Simulation summary

Σ13(510) CSL boundary in Mo with solute C placed interstitially at site no. 1
functional: LDA (CP2K, unrelaxed, basis: double-ζ polarised, transmission mesh ang: 130)
specific resistance: 0.6282 fΩ m²

Mo Σ11(332) grain boundary with S substituted at the tight site
functional: LDA (SIESTA, on a learned potential's structure, single-ζ)
specific resistance: 0.9057 fΩ m²

Mo Σ5(100) twist boundary with V_Mo at the loose site
functional: LDA (SIESTA, on a learned potential's structure, single-ζ)
specific resistance: 0.9308 fΩ m²

a Σ9(114) grain boundary in Cu
functional: r²SCAN (our DFT code, on a learned potential's structure)
specific resistance: 0.1171 fΩ m²

(10-11) Ru GB with S solute in interstitial void 2
functional: r²SCAN (CP2K, on a learned potential's structure)
specific resistance: 0.6875 fΩ m²

(10-13) grain boundary in Ru (structure 2) with a vacancy at the tight site
functional: LDA (SIESTA, on a learned potential's structure, single-ζ)
specific resistance: 0.6454 fΩ m²